Computed values

[RPBE//r²SCAN+rVV10] hydroxylated (101) surface of α-cristobalite SiO2, 4.9 OH nm⁻², all single silanols, reaction O-Hf(C5H5)2Me* + H2O → O-Hf(C5H5)2(OH)* + CH4 (co-reactant's ligand exchange; following O-H* + HfCp2Me2 → O-Hf(C5H5)2Me* + CH4; the grafted Hf is bonded to one O of the surface), cell cross-section 1.63 nm² parallel to the surface (remark: r2SCAN+rVV10 missed its lab check on barriers; the saddle may be that of another motion): activation energy with respect to the adsorbed reactant = 1.12 eV, energy of the transition state above the separated reactants = 0.80 eV, reverse activation energy from the adsorbed products = 2.39 eV